formula & space group & system & theory & remark & result \\
\hline
V$_4$SnC$_2$Se & P-6m2 & - & r2SCAN & - & resistivity from phonons at 300 K (in the basal plane) 38.84 μΩ cm; resistivity from phonons at 300 K (along c) 100.3 μΩ cm; electron-phonon coupling constant λ 0.719; electrons' mean free path at 300 K 2.995 nm \\
MoPt$_4$ & I4/m & - & PET-OMat-S (machine-learned potential) & - & elastic constant C44 136.7 GPa; Poisson's ratio (Hill average) 0.328; longitudinal speed of sound in a polycrystal 4.560 km/s; transverse speed of sound in a polycrystal 2.307 km/s; elastic Debye temperature 309.1 K \\
K$_2$GeSeTe & P2$_1$/m & - & r2SCAN & - & electron effective mass 0.33 m_e \\
NaCaAs & F-43m & - & mBEEF & - & formation energy -1.00 eV/atom \\
LaYO$_2$BrI & Imm2 & - & rVV10 & - & hole mass (harmonic mean over directions) 0.892 m_e; shear modulus (Hill average) 23.73 GPa; Young's modulus (Hill average) 58.81 GPa; highest zone-centre vibration of the computed cell 550.5 cm⁻¹; energy of mixing from Y2O2BrI and La2O2BrI in the P4mm structure 12.03 meV/atom; Poisson's ratio (Hill average) 0.239 \\
BiTeSe & C2/m & - & HSE06 & doubtful: it includes the strain energy of another functional's geometry & formation energy -0.25 eV/atom \\
Y2AgO2 & I4/mmm & - & PBEsol & - & bulk modulus 84 GPa \\
Y$_2$Se$_3$ & C2/c & - & PBEsol & without LO-TO splitting & highest zone-center phonon 228 cm-1 \\
Li$_2$CdZnP$_2$ & R3m & - & LDA & - & theoretical band gap 1.10 eV \\
Cd$_2$AlNO$_2$ & Cmc2$_1$ & - & HSE06 & - & electron effective mass 0.27 m_e \\
KRbLaYTe$_4$ & P2/m & +1.6% biaxial (001) strain at constant perpendicular cell length & DD-RSH-CAM & - & theoretical smallest direct gap 2.642 eV \\
PbCdBr$_2$I$_2$ & C2/m & +3.38% [010]/[001] shear strain & rVV10 & without LO-TO splitting & highest zone-center phonon 129 cm-1 \\